Simulation summary

formula & space group & functional & result \\
\hline
SrIrSn2 & P2_1/m & DFT (r2SCAN) & per-atom electron population of the occupied Ir(5d) states 8.3; centre of gravity of the occupied Ir 5d states with respect to the Fermi energy -2.47 eV; per-atom electron population of the occupied Sn(5s) states 1.5; centre of gravity of the occupied Sn 5s states with respect to the Fermi energy -7.68 eV; per-atom electron population of the occupied Sn(5p) states 2.9; centre of gravity of the occupied Sn 5p states with respect to the Fermi energy -2.88 eV \\
LiTlPuCl6 & P-31c & r²SCAN+U & per-atom electron population of the occupied Cl(3p) states 5.4; Cl 3p-band center vs. VBM (occupied states) -1.70 eV \\
RhIrZnGe & F-43m & DFT (r2SCAN) & per-atom electron population of the occupied Rh(4d) states 8.5; centre of gravity of the occupied Rh 4d states with respect to the Fermi energy -3.30 eV; per-atom electron population of the occupied Ir(5d) states 8.3; centre of gravity of the occupied Ir 5d states with respect to the Fermi energy -3.56 eV; per-atom electron population of the occupied Zn(3d) states 10; centre of gravity of the occupied Zn 3d states with respect to the Fermi energy -7.95 eV \\
In3Cr2Br9 & P3m1 & r²SCAN+U+rVV10 & per-atom electron population of the occupied In(5s) states 1.9; In 5s-band center vs. VBM (occupied states) -2.14 eV; per-atom electron population of the occupied In(5p) states 0.8; per-atom electron population of the occupied Cr(3d) states 4.6; Cr 3d-band center vs. VBM (occupied states) -2.72 eV; per-atom electron population of the occupied Br(4p) states 5.3 \\